Q: What does BLYP give for the (101) GeCu2O4 surface in I-42m (4.1 Å thick)?
A: The electron affinity is 6.64 eV.

Task: estimate the DFT-PBEsol result for TiW2HfO8 in Cmmm.
Answer: lattice constant a 6.682 Å, lattice constant b 6.879 Å, lattice constant c 5.882 Å, density 8.868 g/cm³, mean distance to the nearest neighbour 1.986 Å and shortest distance between two atoms 1.933 Å

Task: estimate the DFT-PBEsol result for Ga3AsP2O12 in C2.
Answer: transverse speed of sound in a polycrystal 2.566 km/s and elastic Debye temperature 357.3 K

Q: What does DFT-PBE give for a Bi_Si center (site 2 of 5) in Si5CGe4 in R3m (site fraction 1/15) (remark: doubtful: it includes the strain energy of another functional's geometry)?
A: The substitution energy is 1.44 eV.

Task: estimate the DFT-r2SCAN result for a neutral V_Ta center (site 2 of 3) in Ta4As3P in C2 (32-atom simulation cell).
Answer: mean outward shift of the defect site's first shell of neighbours -0.045 Å and largest shift of a host atom 0.110 Å

Task: estimate the DFT-PBEsol result for an In_Ti center (site 2 of 2) in Ti2WHfO8 in Cmm2 (site fraction 1/4).
Answer: substitution energy 3.69 eV

Q: What does vdW-DF-C09 give for the (111) Rh surface (10.9 Å thick)?
A: The density of states within about 0.2 eV of the Fermi level is 1.557 states/eV per atom.

Task: estimate the DFT-PBE result for PtAl2 in I4/mcm.
Answer: density of states within about 0.2 eV of the Fermi level 0.382 states/eV per atom